DFT results

With N12, we obtain for La2PtCuC (P4/mmm) a near-Fermi-level density of states (DOS, window half-width ≈ 0.2 eV) of 0.819 states/eV per atom.
Calculations on AlRuPdIn (F-43m) with WC yield a V/N of 15 Å3/atom.
Calculations on InTi2C (R3m) (on the lattice of MgTi2C) with DFT-r2SCAN yield a calculated band gap of 0.0 eV. Experiment gives unstrained InTi2C (P63/mmc) a band gap of 0 eV (a metal, no gap).
Calculations on Sc2AlF9 (P-3m1) (biaxial ε∥ = -2.4%, (0001) plane) with DFT-HSE06 yield a calculated band gap of 9.0 eV.